| formula | method | remark | mean electron effective mass [m_e] |
|---|---|---|---|
| a-InGaZnO_x (In:Ga:Zn = 1:3:6) | DFT (r2SCAN) | a learned potential made the glass; not checked against measurements | 0.246 |